Calculated properties

Crystal	Symmetry	Theory	Plasma energy [eV]	Fermi velocity vF (rms) [×10⁵ m/s]	Electrical resistivity times electron MFP [×10⁻¹⁶ Ω m²]	Minimum plasma frequency [eV]	Highest plasma frequency ωp in any direction [eV]	Product of resistivity and electron mean free path along the most favourable axis [×10⁻¹⁶ Ω m²]
La2B5	#15	r2SCAN meta-GGA	1.93	2.80	41.3	1.68	2.29	31.4